Calculated properties

CdPbSTe [#160] was studied in r2SCAN, where its reciprocal of the direction-averaged inverse hole effective mass equals 0.361 m₀.
CoMn4Ge [#65] was studied in r2SCAN, where its theoretical bandgap equals 0.00 eV.
KRbH2S2O6 [#1] was studied in ωB97X, where its theoretical minimum direct band gap equals 11.60 eV.
Within HSE06+D3, CIN [#160] (pressure: 2 GPa) is found to have a theoretical minimum direct band gap of 5.608 eV and a reciprocal of the direction-averaged inverse hole effective mass of 2.074 m₀.
ordered PbS0.2Te0.8 [#44] was studied in vdW-DF3-opt1, where its theoretical minimum direct band gap equals 0.732 eV.
VTiSe3Te [Cm] was studied in rev-vdW-DF2, where its theoretical bandgap equals 0.00 eV.
Within PBEsol, BeZnSeTe [#156] is found to have an average volume per atom of 22.3 Å³ per atom.
Within r²SCAN+rVV10, CsCoO2 [Fd-3m] is found to have a theoretical bandgap of 0.00 eV.
Within TM, SnTa2O6 [#12] is found to have a reciprocal of the direction-averaged inverse hole effective mass of 1.685 m₀.
PbSnCu8Pt6 [#2] was studied in r2SCAN, where its average volume per atom equals 14.3 Å³ per atom.
AuSrTeF [#129] was studied in PBEsol+D3, where its average volume per atom equals 21.0 Å³ per atom.
Ir3Ta [#139] was studied in MACE-MPA-0 (machine-learned potential), where its K0 equals 373 GPa.
Cs2MnF4 [Fmmm] was studied in HSE06, where its net magnetization equals 0.00 μB/atom.
Se [C2221] (+1% uniaxial strain along [100]) was studied in rev-vdW-DF2, where its E_strained − E_unstrained equals 0.286 meV/atom and its uniaxial stress (+ tensile, − compressive) equals 0.420 GPa.
CS2 [#15] was studied in r²SCAN+rVV10, where its theoretical minimum direct band gap equals 3.013 eV.
Zn2HgPbTe4 [#156] was studied in BEEF-vdW, where its theoretical bandgap equals 0.73 eV.